{"compound": "intermetallic Hf₂FeIr₃", "space_group": "Cmmm, #65", "method": "PBEsol", "remark": "without LO-TO splitting", "maximum zone-center phonon frequency (no LO-TO splitting) [cm-1]": 216}
{"compound": "intermetallic Sr₂Pd₄ZnPb₃", "space_group": "P4̄m2, #115", "method": "HSE12s", "remark": "without LO-TO splitting", "maximum zone-center phonon frequency (no LO-TO splitting) [cm-1]": 171}